crystal & space group & system & theory & remark & result \\
\hline
hafnium oxide (HfO$_2$) & Pca2$_1$, No. 29 & $\mathrm{Ta_{Hf}}$–$\mathrm{Sc_{Hf}}$ pair, in its lowest form at each charge & r2SCAN meta-GGA & the supercell may bias an open shell's anisotropy; not checked against measurements & min eig(P$_{ij}$), elastic dipole tensor, q = +1, E$_F$ − E$_{VBM}$ = 0 (positive for expansion) -6.5 eV; second-largest principal value of the elastic dipole tensor P$_{ij}$ at q = +1 with the Fermi level at the valence band edge (positive sign for expansion) -3.0 eV; largest principal value of the elastic dipole tensor in charge state +1 with the Fermi level at the VBM (positive for lattice expansion) -1.4 eV \\
alpha-alumina & R$\bar{3}$c, No. 167 & $\mathrm{Zn_{Al}}$–$\mathrm{Si_{Al}}$ pair, in its lowest form at each charge & r2SCAN meta-GGA & the supercell may bias an open shell's anisotropy; not checked against measurements & min eig(P$_{ij}$), elastic dipole tensor, q = +1, E$_F$ − E$_{VBM}$ = 0 (positive for expansion) -2.2 eV; second-largest principal value of the elastic dipole tensor P$_{ij}$ at q = +1 with the Fermi level at the valence band edge (positive sign for expansion) 1.3 eV; largest principal value of the elastic dipole tensor in charge state +1 with the Fermi level at the VBM (positive for lattice expansion) 8.6 eV \\
aluminum nitride (AlN) & - & $\mathrm{Hf_{Al}}$–$\mathrm{Be_{Al}}$ pair, in its lowest form at each charge & DD-r2SCAN & not checked against measurements & min eig(P$_{ij}$), elastic dipole tensor, q = +1, E$_F$ − E$_{VBM}$ = 0 (positive for expansion) 5.5 eV; second-largest principal value of the elastic dipole tensor P$_{ij}$ at q = +1 with the Fermi level at the valence band edge (positive sign for expansion) 6.0 eV; largest principal value of the elastic dipole tensor in charge state +1 with the Fermi level at the VBM (positive for lattice expansion) 13.6 eV \\
β-gallium oxide & - & $\mathrm{Ga_{i}}$–$\mathrm{Mg_{Ga}}$ pair, in its lowest form at each charge & HSE06 hybrid DFT & not checked against measurements & min eig(P$_{ij}$), elastic dipole tensor, q = +2, E$_F$ − E$_{VBM}$ = 0 (positive for expansion) 5.0 eV; second-largest principal value of the elastic dipole tensor P$_{ij}$ at q = +2 with the Fermi level at the valence band edge (positive sign for expansion) 12.1 eV; largest principal value of the elastic dipole tensor in charge state +2 with the Fermi level at the VBM (positive for lattice expansion) 21.3 eV \\
baddeleyite (zirconia) & - & $\mathrm{Mg_{Zr}}$–$\mathrm{C_{O}}$ pair, in its lowest form at each charge & DD-r2SCAN & not checked against measurements & min eig(P$_{ij}$), elastic dipole tensor, q = +2, E$_F$ − E$_{VBM}$ = 0 (positive for expansion) -2.7 eV; second-largest principal value of the elastic dipole tensor P$_{ij}$ at q = +2 with the Fermi level at the valence band edge (positive sign for expansion) 0.5 eV; largest principal value of the elastic dipole tensor in charge state +2 with the Fermi level at the VBM (positive for lattice expansion) 3.9 eV \\
ordered Hf$_{0.5}$Zr$_{0.5}$O$_2$ & Pc, No. 7 & $\mathrm{N_{O}}$–$\mathrm{La_{Zr}}$ pair, an ordered alloy, in its lowest form at each charge & r2SCAN meta-GGA & not checked against measurements & algebraically smallest eigenvalue of P$_{ij}$, the elastic dipole tensor, in the 0 charge state (positive if the crystal expands) 10.9 eV; intermediate eigenvalue of the elastic dipole tensor in charge state 0 (positive for lattice expansion) 18.9 eV; elastic dipole tensor, max. principal value (q = 0, > 0 for expansion) 20.8 eV \\
alpha-quartz SiO2 & P3221 & C on O's site next to S on O's site, in its lowest form at each charge & HSE06 hybrid DFT & not checked against measurements & algebraically smallest eigenvalue of P$_{ij}$, the elastic dipole tensor, in the 0 charge state (positive if the crystal expands) -4.7 eV; intermediate eigenvalue of the elastic dipole tensor in charge state 0 (positive for lattice expansion) 4.3 eV; elastic dipole tensor, max. principal value (q = 0, > 0 for expansion) 5.6 eV \\
gallium nitride (GaN) & - & $\mathrm{Zn_{Ga}}$–$\mathrm{Mg_{Ga}}$ pair, in its lowest form at each charge & DD-r2SCAN & not checked against measurements & min eig(P$_{ij}$), elastic dipole tensor, q = -1, E$_F$ − E$_{VBM}$ = 0 (positive for expansion) 2.0 eV; second-largest principal value of the elastic dipole tensor P$_{ij}$ at q = -1 with the Fermi level at the valence band edge (positive sign for expansion) 8.1 eV; largest principal value of the elastic dipole tensor in charge state -1 with the Fermi level at the VBM (positive for lattice expansion) 10.2 eV \\